{"formula": "PbS2 (lead(IV) sulfide)", "sg": "No. 140", "case": "(100)-plane biaxial strain: +0.5%", "xc": "r2SCAN meta-GGA", "ΔE vs. the undeformed cell [meV/atom]": 0.208, "average in-plane stress (σxx + σyy)/2 (tensile > 0) [GPa]": 0.312}
{"formula": "iron manganese oxide (FeMnO2)", "sg": "No. 12", "xc": "DFT (PBEsol)", "net magnetization [μB per atom]": 0.00}
{"formula": "Sr2HfSnO6", "sg": "P4/m", "case": "at 4 GPa", "xc": "DFT (PBEsol)", "mean atomic volume [Å³/atom]": 13.1}
{"formula": "Cd3SnSe2Te2", "sg": "No. 12", "case": "(001)-plane biaxial strain: +2%", "xc": "DFT (PBEsol)", "a-axis lattice constant [Å]": 14.09, "unit-cell parameter b [Å]": 4.266, "cell parameter along the c axis [Å]": 7.084, "ρ_calc [g cm⁻³]": 6.897, "mean NN distance [Å]": 2.856, "minimum first-shell coordination distance d_min of Sn [Å]": 2.940}
{"formula": "tungsten titanium oxide (WTiO4)", "sg": "No. 119", "case": "at 10 gigapascals", "xc": "MACE-MPA-0 (machine-learned potential)", "remark": "doubtful: it relaxed to a cell whose proportions differ from the given one's by over 8%", "mean atomic volume [Å³/atom]": 11.8}
{"formula": "AlVC2", "sg": "P3m1", "case": "-1% biaxial strain in the (0001) plane", "xc": "PET-OMAD-S (machine-learned potential)", "ΔE vs. the undeformed cell [meV/atom]": 3.098, "average in-plane stress (σxx + σyy)/2 (tensile > 0) [GPa]": -4.767}
{"formula": "InGaAlN3", "sg": "Cc", "case": "-0.8% uniaxial strain along [010]", "xc": "DFT (PBE)", "mean atomic volume [Å³/atom]": 12.6}
{"formula": "Ni-Ag-Cu-In compound Ni3AgCuIn", "sg": "No. 187", "case": "at 5 gigapascals", "xc": "DFT (PBEsol)", "mean atomic volume [Å³/atom]": 12.9}